Task: estimate the PBEsol result for ZnTi2O4 (Cmcm) (remark: doubtful: the average over energy may be far from the value at the Fermi level itself, and can even change the other way).
Answer: DOS within ~0.4 eV of E_F 0.383 states/eV per atom

Q: What does WC give for In3ScO6 (R-3)?
A: The m_e* is 0.24 m_e.